Task: estimate the r2SCAN result for the Si$_{0.5}$Ge$_{0.5}$/amorphous Ti$_{0.50}$(Si,Ge)0.50 interface (sample 11) with As in place of Si at site 2 of layer 1 (neighboring atoms: 2 Ge and 2 Si).
Answer: volume added by the dopant 2.86 Å³, energy left once the dopant is taken out 0.00056 eV and volume change left once the dopant is taken out, in size 0.050 Å³

Task: estimate the r2SCAN result for P substituting for Ge in an amorphous Ti$_{0.50}$(Si,Ge)0.50 contact film on Si$_{0.5}$Ge$_{0.5}$ (sample 6, site 6, 5 Ti and 2 Si neighbors).
Answer: volume added by the dopant -0.659 Å³, energy left once the dopant is taken out 0.0016 eV and volume change left once the dopant is taken out, in size 0.14 Å³

Q: What does r2SCAN give for wide sample 4 of the Si/amorphous Ti$_{0.50}$Si$_{0.50}$ interface with B in place of Si at site 5 of layer 1 (surrounded by 3 Ti and 2 Si)?
A: The volume added by the dopant is 5.78 Å³, the energy left once the dopant is taken out is -0.00028 eV and the volume change left once the dopant is taken out, in size is 0.25 Å³.

Task: estimate the r2SCAN result for sample 17 of the contact of amorphous Ti$_{0.50}$Si$_{0.50}$ on silicon with Si replaced by As at plane 5, site 1 (4 Si neighbours).
Answer: volume added by the dopant 1.93 Å³, energy left once the dopant is taken out 0.00056 eV and volume change left once the dopant is taken out, in size 0.24 Å³

Task: estimate the r2SCAN result for wide sample 9 of the contact of amorphous Ti$_{0.50}$(Si,Ge)0.50 on Si$_{0.5}$Ge$_{0.5}$ with Ge replaced by C at plane 2, site 5 (3 Ge and 1 Si neighbours).
Answer: volume added by the dopant -14.4 Å³, energy left once the dopant is taken out 0.0021 eV and volume change left once the dopant is taken out, in size 0.061 Å³

Q: What does r2SCAN give for the in-film P-on-Si substitution with 4 Ti and 5 Si neighbours at the a-Ti$_{0.50}$Si$_{0.50}$-on-Si contact (site 8, wide sample 4)?
A: The volume added by the dopant is 8.76 Å³, the energy left once the dopant is taken out is 0.00091 eV and the volume change left once the dopant is taken out, in size is 0.12 Å³.

Task: estimate the r2SCAN result for the Si$_{0.5}$Ge$_{0.5}$/amorphous Ti$_{0.62}$(Si,Ge)0.38 interface (sample 1) with B in place of Si at site 2 of layer 3 (neighboring atoms: 2 Ge and 2 Si).
Answer: volume added by the dopant -11.2 Å³, energy left once the dopant is taken out 4e-05 eV and volume change left once the dopant is taken out, in size 0.028 Å³